Calculated properties

When Ca2RhO3 in Immm is calculated with r²SCAN, the unscreened plasma energy of free electrons is 3.05 eV, the least unscreened plasma energy over polarisations is 0.11 eV, the lowest plasmon is 1.98 eV, the interband onset is 0.46 eV, the width of clear window above plasmon is 0.16 eV and the sunlight absorbed by an opaque piece is 66 %.
When Ag3Zn8Ga2 in R-3m is calculated with r²SCAN, the unscreened plasma energy of free electrons is 6.06 eV, the least unscreened plasma energy over polarisations is 5.57 eV, the lowest plasmon is 11.54 eV, the plasmonic quality −ε1/ε2 at 633 nm is 0.80, the sunlight absorbed by an opaque piece is 22 % and the daylight through a 10 nm film is 14 %.
We ran r²SCAN on Y4Pd12In in Im-3m and found that its unscreened plasma energy of free electrons is 3.07 eV, its lowest plasmon is 9.89 eV, its sunlight absorbed by an opaque piece is 44 %, its daylight through a 10 nm film is 20 % and its mean interband ε2 from 800 to 2500 nm is 32.
We ran r²SCAN on La5Cu4Ag in P4/mmm and found that its unscreened plasma energy of free electrons is 4.86 eV, its least unscreened plasma energy over polarisations is 4.34 eV, its lowest plasmon is 10.86 eV, its plasmonic quality −ε1/ε2 at 633 nm is 0.17, its sunlight absorbed by an opaque piece is 41 % and its daylight through a 10 nm film is 30 %.
We ran r²SCAN on NiCuBi in P4/nmm and found that its unscreened plasma energy of free electrons is 5.10 eV, its least unscreened plasma energy over polarisations is 5.02 eV, its lowest plasmon is 14.24 eV, its plasmonic quality −ε1/ε2 at 633 nm is 0.02, its sunlight absorbed by an opaque piece is 40 % and its daylight through a 10 nm film is 23 %.
When NiAuGa4 in P4/mmm is calculated with r²SCAN, the unscreened plasma energy of free electrons is 7.14 eV, the least unscreened plasma energy over polarisations is 6.11 eV, the lowest plasmon is 14.79 eV, the plasmonic quality −ε1/ε2 at 633 nm is 0.33, the sunlight absorbed by an opaque piece is 29 % and the daylight through a 10 nm film is 26 %.
When Nb11W in Immm is calculated with r²SCAN, the unscreened plasma energy of free electrons is 6.77 eV, the least unscreened plasma energy over polarisations is 6.72 eV, the lowest plasmon is 10.57 eV, the plasmonic quality −ε1/ε2 at 633 nm is 0.16, the sunlight absorbed by an opaque piece is 31 % and the daylight through a 10 nm film is 21 %.
We ran r²SCAN on Ca8RhAg2 in C2/m and found that its unscreened plasma energy of free electrons is 3.20 eV, its least unscreened plasma energy over polarisations is 2.99 eV, its lowest plasmon is 4.68 eV, its width of clear window above plasmon is 0.00 eV, its plasmonic quality −ε1/ε2 at 633 nm is 1.2 and its sunlight absorbed by an opaque piece is 32 %.